Compound & Case & Method & Remark & Result \\
\hline
gas-phase dissociation Ru(iPrCp) → Ru + iPrCp & - & r2SCAN-D4//ωB97X-D3(BJ) & not checked against measurements; an atom's spin-orbit lowering may be too small & BDE at 0 K 3.11 eV \\
8-formula-unit BaTiO3 perovskite supercell with 3 Sn substituted for Ti & one quasi-random cell, stress-free, space group Cm & PBEsol & not checked against measurements & softest optical mode frequency at Γ (40 atoms per cell, LO-TO splitting not included) 92 cm⁻¹; Gamma-point frequency of the top optical branch (40-atom cell, nonanalytic term omitted) 770 cm⁻¹ \\